The band of the rock of CH3 bonded to Si (mixed with the antisymmetric Si-C stretch of CH3 bonded to Si; motion of the slab's own bonds; the 3rd highest in wavenumber of 3 such; 2 modes per cell) at the reacting site after the step O-H* + SiMe3(NMe2) → O-SiMe3* + HNMe2 on (101̄0) surface of α-quartz SiO₂ bearing 7.6 vicinal silanols per nm² (cell covering 1.3 square nanometres) was studied in r2SCAN+rVV10 (remark: not checked against measurements; the product may have lower forms; less sure, as it couples to atoms that were held), where its infrared intensity (per cell, field normal to the surface) equals 1.6 km/mol.